| Crystal | Symmetry | Method | Remark | Phonon-limited resistivity at 295 K (along a) [μΩ cm] | Phonon-limited resistivity at 295 K (along c) [μΩ cm] | Phonon-limited resistivity at 295 K (averaged over directions) [μΩ cm] |
|---|---|---|---|---|---|---|
| Zr4Al3 | P6/mmm, No. 191 | RPBE + Boltzmann transport | the same calculation in r2SCAN missed its lab check | 34.2 | 16.5 | 25.2 |